| Formula | Symmetry | System | Method | Result |
|---|---|---|---|---|
| beta-O | R-3m | at 1 GPa | TASK | maximum local spin moment 0.670 μB |
| hexagonal zinc telluride | P6₃/mmc | started as NiAs type | r2SCAN | DOS within ~0.2 eV of E_F 0.274 states/eV per atom; mean Fermi speed 4.876 10⁵ m/s; energy relative to the P63/mmc phase 133.8 meV atom⁻¹ |